With DFT-PBEsol, we obtain for Ca2OsGaO6 (#225) (remark: not the ground state) a DOS within ~0.2 eV of E_F of 0.326 states/eV per atom, a spin polarization near the Fermi level of -7.56 %, a shear modulus (VRH average) of 81.41 GPa, a Young's modulus E in the Hill approximation of 212.0 GPa, an elastic tensor component C11 of 311.5 GPa and an elastic tensor component C12 of 112.0 GPa.
With DFT-PBE, we obtain for AuCuSn8 (#21) (uniaxial ε_[010] = +1%, ε_⊥ = 0) a DOS within ~0.2 eV of E_F of 0.460 states/eV per atom.
Calculations on NbMoPt2 (#6) with DFT-PBE yield a DOS within ~0.2 eV of E_F of 0.897 states/eV per atom.
With PBE+SOC, we obtain for HgBi2 (#191) a DOS within ~0.2 eV of E_F of 0.520 states/eV per atom and a Fermi-surface average of v_F of 7.757 10⁵ m/s.
With PBEsol+D3, we obtain for Ga3P2Sb (P3m1) (-3% biaxial strain in the (0001) plane) a DOS within ~0.2 eV of E_F of 0.089 states/eV per atom.
Calculations on TaV2MoO6 (#146) with DFT-PBEsol yield a DOS within ~0.2 eV of E_F of 0.422 states/eV per atom, a spin polarization near the Fermi level of 73.30 % and a largest atomic spin magnetic moment of 1.404 Bohr magnetons.
Calculations on TaWO4 (#187) (+1.5% isotropic strain within the (0001) plane) with r²SCAN+SOC yield a DOS within ~0.2 eV of E_F of 0.469 states/eV per atom.
Calculations on Ti3Co2NiSi3 (#38) (+2.25% isotropic strain within the (001) plane) with RPBE yield a DOS within ~0.2 eV of E_F of 0.758 states/eV per atom.
With r²SCAN+rVV10, we obtain for Sr2ZnOsO6 (P4/mmm) a DOS within ~0.2 eV of E_F of 0.532 states/eV per atom.
Calculations on RuCo4Ni2 (#8) (-1.6% isotropic strain within the (010) plane) with DFT (LDA) yield a DOS within ~0.2 eV of E_F of 1.424 states/eV per atom, a spin polarization near the Fermi level of -19.17 % and a largest atomic spin magnetic moment of 1.334 Bohr magnetons.
With DFT-PBEsol, we obtain for PrFeNi4 (P-6m2) a DOS within ~0.2 eV of E_F of 2.479 states/eV per atom, a spin polarization near the Fermi level of 40.26 % and a largest atomic spin magnetic moment of 2.121 Bohr magnetons.
With DFT-PBE, we obtain for CsCl-type IrAl (remark: doubtful) a DOS within ~0.2 eV of E_F of 0.255 states/eV per atom.
Calculations on Y2Ni3SbCl (R3m) with DFT-PBEsol yield a DOS within ~0.2 eV of E_F of 0.597 states/eV per atom.
With DFT-PBEsol, we obtain for PbSiCSn (#156) (remark: doubtful) a DOS within ~0.2 eV of E_F of 0.312 states/eV per atom.
Calculations on delta-titanium(II) hydride (-1.2% uniaxial strain parallel to [111]) with DFT-PBEsol yield a DOS within ~0.2 eV of E_F of 0.544 states/eV per atom, a Fermi-surface average of v_F of 1.977 10⁵ m/s, a strain energy per atom of -0.321 meV per atom and an applied uniaxial stress (σ > 0 for tension) of 0.566 GPa.
With AM05, we obtain for Mn3FePd3Ni (#44) (-3% uniaxial strain parallel to [100]) (remark: not the ground state) a DOS within ~0.2 eV of E_F of 0.835 states/eV per atom, a spin polarization near the Fermi level of -56.93 % and a largest atomic spin magnetic moment of 3.614 Bohr magnetons.
With DFT-PBEsol, we obtain for Cd3BiSbAs2 (#187) a DOS within ~0.2 eV of E_F of 0.232 states/eV per atom.
With revPBE, we obtain for CrWN2 (#25) a DOS within ~0.2 eV of E_F of 0.619 states/eV per atom and a Fermi-surface average of v_F of 3.393 10⁵ m/s.
Calculations on Co2AlCu (P-6m2) with DFT-PBE yield a DOS within ~0.2 eV of E_F of 1.089 states/eV per atom, a Fermi-surface average of v_F of 2.070 10⁵ m/s, a spin polarization near the Fermi level of -48.27 %, a largest atomic spin magnetic moment of 1.130 Bohr magnetons, a direction-averaged Drude plasma frequency of 4.413 eV and a ħω_p,ab of 4.374 eV.
Calculations on Co2PtCu4 (R3m) with DFT-PBE yield a DOS within ~0.2 eV of E_F of 0.764 states/eV per atom, a spin polarization near the Fermi level of -57.08 % and a largest atomic spin magnetic moment of 1.711 Bohr magnetons.
With RPBE, we obtain for AgAuIn2O4 (P-6m2) (remark: doubtful) a DOS within ~0.2 eV of E_F of 0.059 states/eV per atom.
With DFT-PBEsol, we obtain for FePtPdNi (#160) (-1% isotropic strain within the (10-10) plane) a DOS within ~0.2 eV of E_F of 1.010 states/eV per atom, a Fermi-surface average of v_F of 3.426 10⁵ m/s, a spin polarization near the Fermi level of -45.29 %, a largest atomic spin magnetic moment of 2.819 Bohr magnetons, a strain energy per atom of 3.279 meV per atom and a mean in-plane stress σ_∥ (positive = tensile) of -3.935 GPa.
With DFT-PBEsol, we obtain for C15 ZrV2 (#227) (-1.2% isotropic strain within the (001) plane) a DOS within ~0.2 eV of E_F of 1.846 states/eV per atom, a strain energy per atom of 1.433 meV per atom and a mean in-plane stress σ_∥ (positive = tensile) of -1.095 GPa.
Calculations on WCo2 (P-3m1) with DFT (r2SCAN) yield a DOS within ~0.2 eV of E_F of 0.793 states/eV per atom, a Fermi-surface average of v_F of 3.380 10⁵ m/s, a spin polarization near the Fermi level of -51.86 % and a largest atomic spin magnetic moment of 1.650 Bohr magnetons.
Calculations on FeCoPt2B2 (#42) with DFT (LDA) yield a DOS within ~0.2 eV of E_F of 0.766 states/eV per atom, a spin polarization near the Fermi level of -43.06 % and a largest atomic spin magnetic moment of 2.078 Bohr magnetons.
Calculations on ordered Zr0.5Ti0.5SeTe (#10) (ε_biax = -2.4% in the (001) plane, all other strains zero) with LAK yield a DOS within ~0.2 eV of E_F of 0.245 states/eV per atom.
With r²SCAN+rVV10, we obtain for gamma′-WCo3 a DOS within ~0.2 eV of E_F of 0.334 states/eV per atom, a Fermi-surface average of v_F of 3.355 10⁵ m/s, a spin polarization near the Fermi level of -32.68 %, a shear modulus (VRH average) of 167.2 GPa, a Young's modulus E in the Hill approximation of 423.6 GPa and an elastic tensor component C11 of 452.6 GPa.
Calculations on CaZn2Ga2 (P4/nmm) with DFT-PBE yield a DOS within ~0.2 eV of E_F of 0.330 states/eV per atom.
With DFT-PBE, we obtain for Au3CuSn4 (#12) (-3% isotropic strain within the (001) plane) a DOS within ~0.2 eV of E_F of 0.348 states/eV per atom, a strain energy per atom of 12.73 meV per atom and a mean in-plane stress σ_∥ (positive = tensile) of -3.022 GPa.
With DFT (r2SCAN), we obtain for Ir3Pd (#221) (in the unit cell of Ni3Pd) a DOS within ~0.2 eV of E_F of 1.120 states/eV per atom, a shear modulus (VRH average) of 311.4 GPa, a Young's modulus E in the Hill approximation of 827.9 GPa, an elastic tensor component C11 of 1090 GPa, an elastic tensor component C12 of 667.1 GPa and an elastic tensor component C44 of 403.5 GPa.
Calculations on Si3CSn2 (P3m1) with r²SCAN+rVV10 yield a DOS within ~0.2 eV of E_F of 0.284 states/eV per atom.
Calculations on TiGe (P63/mmc) (started as wurtzite) with DFT (LDA) yield a DOS within ~0.2 eV of E_F of 0.260 states/eV per atom, a Fermi-surface average of v_F of 3.321 10⁵ m/s and an energy per atom referenced to the P63/mmc structure of 0.01 meV per atom.